Computed values

According to DFT (r2SCAN), Pd1 Pt2 Si1 (space group Cmcm, no. 63) has a per-atom electron population of the occupied Pt(5d) states of 9.0, a centre of gravity of the occupied Pt 5d states with respect to the Fermi energy of -3.73 eV, a per-atom electron population of the occupied Pd(4d) states of 9.3, a centre of gravity of the occupied Pd 4d states with respect to the Fermi energy of -2.81 eV, a per-atom electron population of the occupied Si(3p) states of 2.7 and a centre of gravity of the occupied Si 3p states with respect to the Fermi energy of -5.39 eV.
According to DFT (r2SCAN), Ca1 In3 Rh2 (space group Cmcm, no. 63) has a per-atom electron population of the occupied Rh(4d) states of 8.5, a centre of gravity of the occupied Rh 4d states with respect to the Fermi energy of -2.28 eV, a per-atom electron population of the occupied In(5s) states of 1.2, a centre of gravity of the occupied In 5s states with respect to the Fermi energy of -5.85 eV, a per-atom electron population of the occupied In(5p) states of 2.1 and a centre of gravity of the occupied In 5p states with respect to the Fermi energy of -3.09 eV.
According to r²SCAN+rVV10, Cl6 Ga1 Tl1 Zr1 (space group P-31c, no. 163) has a per-atom electron population of the occupied Tl(6s) states of 2.0, a thallium 6s band centre (filled states only, valence band top at zero) of -3.36 eV, a per-atom electron population of the occupied Tl(6p) states of 0.7, a per-atom electron population of the occupied Ga(4s) states of 1.9, a gallium 4s band centre (filled states only, valence band top at zero) of -2.31 eV and a per-atom electron population of the occupied Ga(4p) states of 0.8.
At the DFT (r2SCAN) level, Au4Zn3 (space group Im-3m) shows a per-atom electron population of the occupied Au(5d) states of 9.8, a centre of gravity of the occupied Au 5d states with respect to the Fermi energy of -4.76 eV, a per-atom electron population of the occupied Zn(3d) states of 10 and a centre of gravity of the occupied Zn 3d states with respect to the Fermi energy of -7.84 eV.
According to DFT (r2SCAN), Cu3 La4 Ru1 (space group P4/mmm, no. 123) has a per-atom electron population of the occupied Cu(3d) states of 9.7 and a centre of gravity of the occupied Cu 3d states with respect to the Fermi energy of -3.05 eV.
According to DFT (r2SCAN), Sc3 Y4 (space group C2/m, no. 12) has a per-atom electron population of the occupied Y(4d) states of 2.2, a centre of gravity of the occupied Y 4d states with respect to the Fermi energy of -0.94 eV, a per-atom electron population of the occupied Sc(3d) states of 1.7 and a centre of gravity of the occupied Sc 3d states with respect to the Fermi energy of -0.79 eV.
At the r²SCAN+U level, TlPu(CO3)2 (space group C2/c) shows a per-atom electron population of the occupied Tl(6s) states of 1.9, a thallium 6s band centre (filled states only, valence band top at zero) of -4.55 eV, a per-atom electron population of the occupied Tl(6p) states of 0.4, a thallium 6p band centre (filled states only, valence band top at zero) of -5.19 eV, a per-atom electron population of the occupied Pu(6d) states of 1.2 and a plutonium 6d band centre (filled states only, valence band top at zero) of -6.36 eV.
At the DFT (r2SCAN) level, Gd1 O4 Pd2 (space group I41/a, no. 88) shows a per-atom electron population of the occupied O(2p) states of 4.9 and a centre of gravity of the occupied O 2p states with respect to the Fermi energy of -3.30 eV.
At the DFT (r2SCAN) level, Ca2 Ga1 Pd5 Zn2 (space group P4/mbm, no. 127) shows a per-atom electron population of the occupied Pd(4d) states of 9.5, a centre of gravity of the occupied Pd 4d states with respect to the Fermi energy of -3.04 eV, a per-atom electron population of the occupied Zn(3d) states of 10, a centre of gravity of the occupied Zn 3d states with respect to the Fermi energy of -7.48 eV, a per-atom electron population of the occupied Ga(4s) states of 1.3 and a centre of gravity of the occupied Ga 4s states with respect to the Fermi energy of -6.50 eV.
At the r²SCAN+U level, Eu2 Ni1 O5 Ra1 (space group Immm, no. 71) shows a per-atom electron population of the occupied O(2p) states of 5.0 and an oxygen 2p band centre (filled states only, valence band top at zero) of -2.32 eV.
According to r²SCAN+U, B7 Br1 Co3 O13 (space group F222, no. 22) has a per-atom electron population of the occupied Br(4p) states of 5.6 and a bromine 4p band centre (filled states only, valence band top at zero) of -1.31 eV.
According to r²SCAN+rVV10, C10H11Br3N4NiO (space group P-1, no. 2) has a per-atom electron population of the occupied N(2p) states of 3.5, a nitrogen 2p band centre (filled states only, valence band top at zero) of -5.55 eV, a per-atom electron population of the occupied H(1s) states of 0.6, a hydrogen 1s band centre (filled states only, valence band top at zero) of -6.91 eV, a per-atom electron population of the occupied Br(4p) states of 5.4 and a bromine 4p band centre (filled states only, valence band top at zero) of -2.04 eV.
According to DFT (r2SCAN), Al9 Mg1 Ni1 (space group P63/mmc, no. 194) has a per-atom electron population of the occupied Ni(3d) states of 8.9, a centre of gravity of the occupied Ni 3d states with respect to the Fermi energy of -3.01 eV, a per-atom electron population of the occupied Al(3p) states of 2.2 and a centre of gravity of the occupied Al 3p states with respect to the Fermi energy of -3.94 eV.
According to DFT (r2SCAN), Co3 Ni2 Rh2 (space group C2/m, no. 12) has a per-atom electron population of the occupied Co(3d) states of 7.7, a centre of gravity of the occupied Co 3d states with respect to the Fermi energy of -2.97 eV, a per-atom electron population of the occupied Ni(3d) states of 8.8, a centre of gravity of the occupied Ni 3d states with respect to the Fermi energy of -2.21 eV, a per-atom electron population of the occupied Rh(4d) states of 8.4 and a centre of gravity of the occupied Rh 4d states with respect to the Fermi energy of -3.21 eV.
According to r²SCAN+rVV10, PrFe(CN)6·4H2O (space group Cmcm) has a per-atom electron population of the occupied O(2p) states of 5.0, an oxygen 2p band centre (filled states only, valence band top at zero) of -4.28 eV, a per-atom electron population of the occupied N(2p) states of 3.6, a nitrogen 2p band centre (filled states only, valence band top at zero) of -2.96 eV, a per-atom electron population of the occupied H(1s) states of 0.3 and a hydrogen 1s band centre (filled states only, valence band top at zero) of -7.42 eV.
At the DFT (r2SCAN) level, Pd7Ge2Bi (space group I4/mmm) shows a per-atom electron population of the occupied Pd(4d) states of 9.3, a centre of gravity of the occupied Pd 4d states with respect to the Fermi energy of -3.23 eV, a per-atom electron population of the occupied Ge(4s) states of 1.4, a centre of gravity of the occupied Ge 4s states with respect to the Fermi energy of -9.62 eV, a per-atom electron population of the occupied Ge(4p) states of 2.7 and a centre of gravity of the occupied Ge 4p states with respect to the Fermi energy of -4.34 eV.
At the DFT (r2SCAN) level, N4 Sm2 U1 (space group Pbam, no. 55) shows a per-atom electron population of the occupied N(2p) states of 3.9 and a nitrogen 2p band centre (filled states only, valence band top at zero) of -2.11 eV.
According to DFT (r2SCAN), S3 Sc4 (space group Cmmm, no. 65) has a per-atom electron population of the occupied Sc(3d) states of 2.0, a centre of gravity of the occupied Sc 3d states with respect to the Fermi energy of -2.82 eV, a per-atom electron population of the occupied S(3p) states of 4.7 and a centre of gravity of the occupied S 3p states with respect to the Fermi energy of -5.63 eV.
According to DFT (r2SCAN), Mg14BiSb (space group P-6m2) has a per-atom electron population of the occupied Bi(6s) states of 1.9, a centre of gravity of the occupied Bi 6s states with respect to the Fermi energy of -11.51 eV, a per-atom electron population of the occupied Bi(6p) states of 4.6, a centre of gravity of the occupied Bi 6p states with respect to the Fermi energy of -3.41 eV, a per-atom electron population of the occupied Sb(5s) states of 1.9 and a centre of gravity of the occupied Sb 5s states with respect to the Fermi energy of -9.78 eV.
At the r²SCAN+rVV10 level, Cd5 Se1 Te4 (space group P3m1, no. 156) shows a per-atom electron population of the occupied Se(4p) states of 5.2 and a selenium 4p band centre (filled states only, valence band top at zero) of -2.46 eV.
According to DFT (r2SCAN), PtAgIn4 (space group P4/mmm) has a per-atom electron population of the occupied In(5p) states of 2.0 and a centre of gravity of the occupied In 5p states with respect to the Fermi energy of -3.37 eV.
At the DFT (r2SCAN) level, Ru5 Sc1 Zr4 (space group P4/mmm, no. 123) shows a per-atom electron population of the occupied Sc(3d) states of 1.8, a centre of gravity of the occupied Sc 3d states with respect to the Fermi energy of -2.03 eV, a per-atom electron population of the occupied Zr(4d) states of 2.9, a centre of gravity of the occupied Zr 4d states with respect to the Fermi energy of -2.74 eV, a per-atom electron population of the occupied Ru(4d) states of 7.4 and a centre of gravity of the occupied Ru 4d states with respect to the Fermi energy of -2.44 eV.
According to DFT (r2SCAN), LaCuGa (space group C2/m) has a per-atom electron population of the occupied La(5d) states of 2.3, a centre of gravity of the occupied La 5d states with respect to the Fermi energy of -2.12 eV, a per-atom electron population of the occupied La(4f) states of 0.2, a centre of gravity of the occupied La 4f states with respect to the Fermi energy of -1.47 eV, a per-atom electron population of the occupied Cu(3d) states of 9.7 and a centre of gravity of the occupied Cu 3d states with respect to the Fermi energy of -2.97 eV.
According to DFT (r2SCAN), Na2Sn(BO3)2 (space group R-3) has a per-atom electron population of the occupied O(2p) states of 5.0 and an oxygen 2p band centre (filled states only, valence band top at zero) of -2.47 eV.